First-principles data

zinc-blende InP (space group F-43m), P self-interstitial (P(i)), spin magnetic moments of 0 and 1 μB in charge states +1 and 0, respectively / DFT-HSE06 (remark: one vibration describes it poorly; from an extrapolated curve; such values missed their lab check) / S (q = 0, from the q = +1 geometry) 76
wurtzite GaN, complex of a substitutional F impurity at the N site and a substitutional Ge impurity at the Ga site (F(N)–Ge(Ga)), spin magnetic moments of 0 and 1 μB in charge states +3 and +2, respectively / DD-r2SCAN (remark: one charge is never the lowest (negative U); the pair isn't bound at some charges; one vibration describes it poorly; from an extrapolated curve; such values missed their lab check) / S (q = +2, from the q = +3 geometry) 56
4H-SiC, complex of a substitutional Mg impurity at the Si site and a vacant Si site (Mg(Si)–Vac(Si)), both defects at cubic (k) sites of the Si sublattice, net magnetic moment 1 μB at q = -1 and 2 μB at q = -2, not the lowest-energy form but a metastable one at q = -2 / DFT-r2SCAN (remark: the same atoms are lower as another defect; may be a broken-symmetry spin state; the spin is unsure; the pair isn't bound at some charges; one vibration describes it poorly; such values missed their lab check) / S (q = -1, from the q = -2 geometry) 4.9 / effective phonon frequency ħΩ for charge state -1 in the -1/-2 configuration coordinate diagram 59 meV / S (q = -2, from the q = -1 geometry) 13 / effective phonon frequency ħΩ for charge state -2 in the -1/-2 configuration coordinate diagram 39 meV / emission bandwidth at 0 K for electron capture by a center of charge -1 0.27 eV / PL band width W(0 K) for hole capture by the -2 state 0.25 eV
α-quartz SiO2 (space group P3_221), complex of a substitutional P impurity at the Si site and a H interstitial defect (P(Si)–H(i)), spin magnetic moments of 0 and 1 μB in charge states +2 and +1, respectively / DFT-r2SCAN (remark: a lower electronic state was found; it has rearranged away from the named sites; one charge is never the lowest (negative U); the pair isn't bound at some charges; one vibration describes it poorly; such values missed their lab check) / S (q = +2, from the q = +1 geometry) 62 / effective phonon frequency ħΩ for charge state +2 in the +2/+1 configuration coordinate diagram 64 meV / effective phonon frequency ħΩ for charge state +1 in the +2/+1 configuration coordinate diagram 39 meV
monoclinic HfO2 (space group P21/c), interstitial H next to interstitial O, net spin 1 μB at charge -2 and 0 μB at charge -3, in a metastable form at charge -3 / DFT-HSE06 (remark: one charge is never the lowest (negative U); the pair isn't bound at some charges; one vibration describes it poorly; such values missed their lab check) / S (q = -2, from the q = -3 geometry) 45 / effective phonon frequency ħΩ for charge state -2 in the -2/-3 configuration coordinate diagram 56 meV / effective phonon frequency ħΩ for charge state -3 in the -2/-3 configuration coordinate diagram 36 meV
alpha-Al2O3 (space group R-3c), Pt interstitial defect (Pt(i)), spin-polarized, total moment 0 μB at charge state 0 and 1 μB at charge state -1, not the lowest-energy structure but a metastable one at charge state 0 / DFT-r2SCAN (remark: one charge is never the lowest (negative U); one vibration describes it poorly; such values missed their lab check) / S (q = 0, from the q = -1 geometry) 52 / effective phonon frequency ħΩ for charge state 0 in the 0/-1 configuration coordinate diagram 20 meV / effective phonon frequency ħΩ for charge state -1 in the 0/-1 configuration coordinate diagram 24 meV / PL band width W(0 K) for hole capture by the -1 state 0.53 eV
C (space group Fd-3m), Si on C's site next to interstitial H, net spin 0 μB at charge +1 and 1 μB at charge 0, in a metastable form at charge +1 / DFT-HSE06 (remark: the pair isn't bound at some charges; one vibration describes it poorly; such values missed their lab check) / S (q = +1, from the q = 0 geometry) 5.2 / effective phonon frequency ħΩ for charge state +1 in the +1/0 configuration coordinate diagram 138 meV / S (q = 0, from the q = +1 geometry) 16 / effective phonon frequency ħΩ for charge state 0 in the +1/0 configuration coordinate diagram 131 meV / PL band width W(0 K) for hole capture by the 0 state 0.18 eV
anatase TiO2 (space group I4_1/amd), substitutional N impurity at the O site (N(O)), spin-polarized, total moment 1 μB at charge state +4 and 2 μB at charge state +3, not the lowest-energy structure but a metastable one at charge state +4 / DD-r2SCAN (remark: it has rearranged away from the named sites; one charge is never the lowest (negative U); one vibration describes it poorly; such values missed their lab check) / S (q = +4, from the q = +3 geometry) 24 / effective phonon frequency ħΩ for charge state +4 in the +4/+3 configuration coordinate diagram 95 meV / effective phonon frequency ħΩ for charge state +3 in the +4/+3 configuration coordinate diagram 38 meV